- bcc Mo Σ23 asymmetric GB (40.5°, (5 $\bar{1}$4 3)/($\bar{5}$ $\bar{1}$3 6)) with an interstitial O atom, MLIP stability rank 8/86 (rank 1 most stable), solute coverage 0.66 atoms/nm²: LAK + Landauer transport (remark: the same calculation in r2SCAN missed its lab check on pure metals' clean boundaries) segregation-induced change in GB specific resistance 0.1 fΩ m², ASR (area-specific resistance) 1.07 fΩ m², mean electron reflectivity seen from the (5 $\bar{1}$4 3) grain 56.1 %, mean electron reflectivity seen from the ($\bar{5}$ $\bar{1}$3 6) grain 55.4 %, Landauer G/A 0.5187 ×10¹⁵ S/m²